Formula; Functional; Remark; Log10 of the forward rate constant in s⁻¹ (200 °C); Log10 of the forward rate constant in s⁻¹ (300 °C); Log10 of the forward rate constant in s⁻¹ (400 °C); Log10 of the backward rate constant in s⁻¹ (300 °C, per site at unit coverages)
dissociation of adsorbed Ru(CO) into Ru* and CO* on Ru(0001); harmonic transition-state theory on RPBE//rev-vdW-DF2; -; 9.6; 10.2; 10.6; 8.0
CH2C(O)CHCHCHCHCH* → CH2C(O)CHCHCH* + C2H2* on Mo(110); harmonic transition-state theory on optB88-vdW//rev-vdW-DF2; the same calculation in rev-vdW-DF2 missed its lab check on barriers; 4.4; 5.9; 7.0; -2.4